DFT results

Within DD-RSH-CAM, Te on As's site in Al2SbAs (space group P-4m2) (an ordered alloy) is found to have a minimum Te–Al interatomic distance in charge state +1 of 2.72 Å and a Te dopant offset from the lattice site at q = +1 of 0.00 Å.